Computed values

Compound & Symmetry & System & Functional & Remark & Result \\
\hline
single aluminum atom in place of N in the top plane of the TiN (100) surface & - & Al moves off-site on relaxation & RPBE on rescaled rev-vdW-DF2 geometries & the same calculation in rev-vdW-DF2 missed its lab check on pure metals & energy to substitute Al for N, with Al from Al(s) and N released as gaseous NH3 minus 3/2 H2 2.32 eV \\
Si(OH)F2-CH3 + H2O2 reaction in water (Si–C bond oxidation, low-k OSG cluster model) & - & 3 extra explicit H2O, [etchant] = 1 M, multistep oxidation pathway & r2SCAN-D4/SMD//B3LYP-D4 & this method missed its lab check & complexation free energy at 25 °C (reactant complex minus separated reactants) 17.6 kJ mol⁻¹; ΔG(INT) vs. separated reactants (adduct, 25 °C) 48.4 kJ mol⁻¹; ΔG of TS2 relative to the separated reactants (C–O formation, Si–C and O–O cleavage, H transfer, 25 °C) 87.9 kJ mol⁻¹; product-complex free energy at 25 °C, referenced to the free reactants -315.3 kJ mol⁻¹ \\
Nb3Al & Pm-3n & free-standing 1.09 nm thick (111) film, 15 atomic layers, both faces Al-terminated, 300 K, current along [1-21] & PBEsol + non-self-consistent spin-orbit coupling on rescaled r2SCAN geometries & not checked against measurements & Sharvin conductance per width GSh/W at a Fermi-level offset of -0.2 eV 3.89 G₀/nm; Sharvin conductance per width GSh/W at a Fermi-level offset of -0.1 eV 3.62 G₀/nm; Sharvin conductance per width GSh/W at a Fermi-level offset of +0.1 eV 2.49 G₀/nm; Sharvin conductance per width GSh/W at a Fermi-level offset of +0.2 eV 2.49 G₀/nm \\
elementary step AlH(CH3)2* → Al(CH3)2* + H* on the Al-terminated (001) surface of θ-phase CuAl2 at a preadsorbed Cl coverage of 9.6 nm⁻² & - & simulation cell of 1.46 nm² in the surface plane & rev-vdW-DF2 & this method missed its lab check on clean surfaces' barriers; the surface itself rearranges; the layer rearranges into a higher form than its reference, and a lower one may exist; the layer has a lower arrangement that the search missed; may include a further rebuilding of the surface & transition-state energy relative to the adsorbed reactant 0.25 eV \\
HfZrO4 & P2_1, no. 4 & point defect Ca_{Hf}, ordered alloy & HSE06 & a further charge may be stable & most positive thermodynamically stable charge state 0.00 e; lowest stable charge state -2 e \\
hydroxylated monoclinic HfO2(-111) slab carrying 2.3 bridging and 2.3 terminal OH groups per square nanometer & - & band of the bend of OH bonded to two Hf (the 3rd highest in wavenumber of 4 such; one mode per cell) at the reacting site after the step O-H* + SiCl4 → O-SiCl3* + HCl, lateral cell size 1.3 nm² & PBEsol & such values missed their lab check in r2SCAN+rVV10; the product may have lower forms; less sure, as it couples to atoms that were held & ω_harm 939 1/cm \\
amorphous gallium zinc oxide with an atomic Ga:Zn ratio of 5:1 & - & O atom (of a hydroxyl; neighbours Ga at 1.82 Å (which has 4 O), Ga at 1.85 Å (4 O); H at 1.089 Å; 1.09 Å from the defect) at an O vacancy with two H 2.7 and 4.2 Å away (charge +2; as one H on metal and a hydroxyl; the missing O was bonded to 3 Ga; the metals nearest to the vacant site are Ga at 2.0 Å, Ga at 2.1 Å, Ga at 2.4 Å, Ga at 2.8 Å and Ga at 3.4 Å) & LAK on r2SCAN geometries & such values missed their lab check; a learned potential made the glass & oxygen-17 quadrupolar coupling C_Q 5.72 MHz; EFG tensor asymmetry 0.34 \\
OsAl & Pm-3m & dissolved Mo, rich limits set by the pure elements or spontaneous vacancies, ignoring other compounds & RPBE on r2SCAN geometries & the same calculation in r2SCAN missed its lab check; this route is in doubt & activation energy for Os-vacancy-mediated diffusion at equilibrium under Os-rich conditions, referenced to the most stable site 4.82 eV; equilibrium activation energy for diffusion by the Os vacancy mechanism, relative to its most stable site (Al-rich limit) 3.06 eV \\
amorphous indium gallium oxide with an atomic In:Ga ratio of 2:1 & - & In atom (with a share of the trapped electrons; neighbours O at 2.13, 2.16, 2.19, 2.35 and 2.37 Å; nearest metal In at 3.14 Å; 1.92 Å from the defect) at an O vacancy (charge 0; the missing O was bonded to 4 In; nearest metals In at 1.7 Å, In at 1.9 Å, In at 2.3 Å, In at 2.4 Å and Ga at 3.5 Å) & HSE06 ΔSCF on r2SCAN geometries & not checked against measurements; a learned potential made the glass; it may ionize in a larger cell & ΔEB(In 3d) with respect to the pristine-film In average -0.52 eV \\
diamond-cubic Ge & Fd-3m & Co on Ge's site, at the measured lattice, charge 0, spin 1/2, about C3v symmetry, nucleus: Ge with 4 Ge at 2.45 Å, 6.18 Å from the atom with the most spin, mean of 3 alike & DD-PBE0 on HSE06 geometries & may be spin-contaminated & ∫(ρ↑ − ρ↓) dV over the atom's Voronoi cell 0.003 electrons \\
zb-Al0.75Sc0.25N with 2.08% of the cation sites and 2.08% of the N sites left vacant for charge compensation & - & unstressed, disorder represented by a single Al35Sc12N47 quasirandom cell & r2SCAN+rVV10 & - & lattice parameter a 4.491 Å \\
AlN (wurtzite), Y content 8.33% of cation sites & - & film orientation (0001), biaxial strain -1%, one Al44Y4N48 SQS, switching path: uniform, via layered hexagonal & PBEsol & the same calculation in r2SCAN+rVV10 missed its lab check; real films switch at far lower fields & intrinsic Ec from the steepest slope of the path (forward) 36.3 MV/cm; intrinsic coercive field for backward switching, from the steepest slope of the energy path 36.3 MV/cm \\
tetragonal InAlP2 & P-4m2, no. 115 & point defect Ni_{In} & r2SCAN with HSE06 band edges & such peaks were too low in GaN; this method missed its lab check on levels & emission maximum assuming radiative electron capture by a center of charge 0 1.27 eV \\
4H-SiC(0001) slab whose top-layer Si atoms are each capped with a single H & - & etch step (*C)3Si• + CHF3(g) → (*C)3SiF + CHF2(g) (the dangling bond taking F from CHF3), periodic slab with a lateral area of 0.98 nm² & HSE06-D3(BJ)//r2SCAN+rVV10 with a CCSD(T) cluster correction & not checked against measurements; on the hexagonally stacked one of this polytype's two terraces & pre-reaction adsorption energy (negative = favorable) -0.13 eV; net energy change from isolated reactants to isolated products -1.24 eV; energy of the adsorbed products relative to the separated reactants -1.38 eV; E_des of the gaseous product 0.13 eV \\
a-InGaZnO (In:Ga:Zn = 3:2:1) & - & O atom (bonded to 1 In and 2 Ga; 2.87 Å from the defect) at an O vacancy (charge 0; the missing O was bonded to 1 In and 2 Ga; nearest metals Ga at 1.5 Å, In at 1.9 Å, Ga at 2.2 Å, Ga at 3.4 Å and Ga at 3.5 Å) & r2SCAN & not checked against measurements; a learned potential made the glass; with the core hole its sign may differ & initial-state O 1s core-level shift (CLS) from the mean O binding energy in the defect-free film -0.08 eV; O 1s binding energy shift in the initial-state approximation, relative to the same atom without the defect -0.07 eV \\
a shorted capacitor of polar (Pca21) ZrO2 (001) between Ta(110) electrodes & - & 8 cation planes thick, bcc Ta strained to fit the film, abrupt single-domain model, polarization counted from cubic fluorite & PBEsol on r2SCAN+rVV10 geometries & not checked against measurements & electric field in the film perpendicular to the interfaces (positive in the polarisation direction) 2.4 MV/cm \\
Si0.5Ge0.5(100)-(2×1), with one H on each dimer atom & - & C atom (in C4H10AlO; bonded to 3 H and Al) of the adsorbed product of the step Si-H* + AlMe2(OiPr) → Si-AlMe(OiPr)* + CH4, coverage 0.82 per nm² & r2SCAN+rVV10 & one random arrangement of the alloy; the product may have lower forms & d(C–H) 1.09 Å; d(C–Al) 1.94 Å; Δz above the uppermost heavy atom of the adsorbate-free surface 2.7 Å \\
cubic MgZn3Se4 & P-43m, no. 215 & point defect Re_{Zn}, ordered alloy & r2SCAN with HSE06 band edges & - & ZPL energy for electron capture by the +2 charge state 1.82 eV; relaxation energy for electron capture in charge state +2 0.23 eV; mean phonon energy ħω for electron capture at q = +2 26 meV; lower limit on the Huang–Rhys factor for electron capture by a center of charge +2 8.7; classical barrier for nonradiative electron capture in the +2 charge state 2.78 eV; full width at half maximum of the emission band at 300 K for electron capture at charge +2 0.27 eV \\
aqueous cleavage of the Si-O bond of Si(OSiH3)2(O⁻)-OSiH3 (a cluster model of SiO2 in an alkali) by acid hydrolysis with H3O⁺ & - & 3 additional explicit water molecules, 1 M etchant, associative mechanism & ωB97M-V/SMD//B3LYP-D4 & this method missed its lab check & third-intermediate (adduct) electronic energy relative to the reactants at infinite separation -77.2 kJ mol⁻¹; electronic energy of TS4 (Si–O bond cleavage) relative to the separated reactants -66.7 kJ mol⁻¹; electronic energy of the product complex relative to the isolated reactants -114.4 kJ mol⁻¹ \\
H2 adsorbed on Ru(10-15) precovered with 1.8 chd per nm² & - & 1.69 nm² cell, chd: 1,3-cyclohexadiene & r2SCAN+rVV10//rev-vdW-DF2 & the same calculation in rev-vdW-DF2 missed its lab check on clean surfaces; an adsorbed state may be short-lived; it may split as it lands & adsorption energy (negative values indicate binding) -0.71 eV \\
ferroelectric t-PbTiO3(001) (P4mm) between (001)-oriented iron plates with no voltage across them & - & 17 cation planes thick, ending in PbO, bcc Fe strained to fit the film, abrupt single-domain model, at the interface that the polarization points away from & r2SCAN+rVV10 & not checked against measurements & distance along the interface normal from the film's last cations to the 1st electrode layer 2.48 Å; buckling Δz of the first electrode plane 0.44 Å; Q_Bader/A of the electrode's nearer half 2.65 e/nm²; mean magnetic moment in the electrode's first plane 2.97 μB; average net Bader charge of the outermost O in the film -1.23 e; maximum O–cation rumpling at the film's termination (positive for O outward) 0.43 Å \\
amorphous Al2O3 film on amorphous InGaZnO4 & - & Zn atom (bonded to 3 O at 1.84 to 1.99 Å; 4.0 Å from the defect's centre; 0.4 Å into the amorphous InGaZnO4 from the interface) at N on O's site with added H (charge +5; spin moment 1 μB; 3.7 Å into the amorphous InGaZnO4 from the interface) in a stack & r2SCAN ΔSCF on HSE06 geometries & atoms' shifts narrowly missed their lab check; one small model of the interface; the mean of any spin-split line; includes a wider rearrangement of the stack; an unsure alignment; atoms move off their sites & Zn 2p core-level shift with respect to the mean binding energy in the interior of a-InGaZnO4 without the defect 1.72 eV \\
diamond cubic Si & Fd-3m & S on Si's site next to interstitial N, charge 0, spin 1/2, about Cs symmetry, nucleus: Si with 1 S at 2.30 Å and 3 Si at 2.34 to 2.35 Å, 3.9 Å from the atom with the most spin & r2SCAN on HSE06 geometries & the cell is far too small for this state; the isotropic part lacks core polarization & A_iso(²⁹Si) -24.7 MHz; anisotropic ²⁹Si hyperfine constant b (A∥ = a + 2b) -6.85 MHz \\
bare hexagonal La2O3(0001) surface & - & C atom (bonded to H and 2 C, and to La of the surface) of intact adsorbed hexafluoroacetylacetone (enol), at a coverage of 0.83/nm² & PBEsol ΔSCF on r2SCAN+rVV10 geometries & its lab check passed, but had no case like this; a little less sure, as it converged slowly & C 1s core ionization energy (relative to the vacuum level of the surface with no adsorbate, calibrated using one experimental peak) 289.00 eV \\
an O vacancy with added H and F near the interface of amorphous Al2O3 on amorphous SiO2 & - & 0.6 Å into the amorphous Al2O3 from interface 1 & HSE06 & one site in one model; shallow levels aren't counted; includes a wider rearrangement of the stack & preferred charge state for a Fermi level at the valence band top of amorphous Al2O3 2 e; stable charge q with the Fermi energy at the amorphous Al2O3 conduction-band edge 0.00 e \\
the reaction CH4* → CH3* + H* on Al/Sc-terminated Al3Sc(111) precovered with 8.6 CH3 per nm² & - & 1.16 nm² cell & rev-vdW-DF2 & this method missed its lab check on clean surfaces' barriers & transition-state energy relative to the adsorbed reactant 2.02 eV; reverse reaction barrier with respect to separately adsorbed products 1.14 eV; transition-state energy relative to the gas-phase reactant 1.86 eV; transition-state destabilisation relative to the clean surface, both energies referenced to the gas (positive = less stable) 0.67 eV \\
protolytic elimination of HCl from Ta(NH2)2Cl3 + NH3 to form Ta(NH2)3Cl2 in the gas phase & - & - & PW6B95-D3(BJ)//ωB97X-D3(BJ) & the same calculation in ωB97M-V missed its lab check on transition metals' reaction enthalpies & enthalpy of reaction at 298 K 59.4 kJ mol⁻¹ \\
reconstructed a-Si3N4 surface with NH2 and NH groups, further modified with 5.2 HF per nm² & - & recoil ejection of NH3 from the surface, NH3 kicked as a whole along the outward surface normal, no covalent bonds to the surface, N 2.21 Å below the highest atom, 1.16 nm² cell, 0 K & RPBE on r2SCAN geometries & not checked against measurements; a learned potential made the glass & ΔE for removal of neutral NH3 to infinity (all atoms frozen) 0.20 eV \\
hydroxylated SnO2(110) surface of rutile carrying 4.7 terminal plus 4.7 bridging OH per nm² & - & S atom (in CH3O3S; bonded to 3 O and C; accepting an H bond from O) of the adsorbed product of the step OH* + MeSO3H → O3SMe* + H2O, at a coverage of 0.78/nm² & HSE06 ΔSCF on r2SCAN+rVV10 geometries & its lab check passed, but had no case like this; the product may have lower forms & S 2p3/2 core ionization energy (relative to the vacuum level of the surface with no adsorbate, calibrated using one experimental peak) 173.77 eV \\
amorphous indium zinc oxide with an atomic In:Zn ratio of 1:2 & - & O atom (bonded to 5 Zn; 2.80 Å from the defect) at an O vacancy with one H 2.9 Å away (charge -1; as H on metal; the missing O was bonded to 4 Zn; the metals nearest to the vacant site are Zn at 1.5 Å, Zn at 1.6 Å, Zn at 1.8 Å, Zn at 2.3 Å and Zn at 3.2 Å) & HSE06 on r2SCAN geometries & such values missed their lab check; a learned potential made the glass; it may ionize in a larger cell; metals trap two of the electrons, and in HSE06 such forms are almost never as stable as charge +1 & oxygen-17 quadrupolar coupling C_Q -1.86 MHz \\
hydroxylated α-Al2O3(0001), with 15.3 bridging OH per nm² & - & band of the bend of OH bonded to three Al (the higher in wavenumber of 2 such; one mode per cell) at the reacting site after the step O-SiMe3* + AlMe3 → O-AlMe2* + SiMe4 (earlier: SiMe3(NMe2) binds at O-H and loses NMe2 as HNMe2), 1.4 nm² cell & r2SCAN+rVV10 & not checked against measurements; the product may have lower forms & infrared band strength per cell for out-of-plane polarisation 30 km/mol \\
single Si atom adsorbed on Fe(100) & - & - & RPBE & - & energy change on swapping places with a surface atom 0.190 eV \\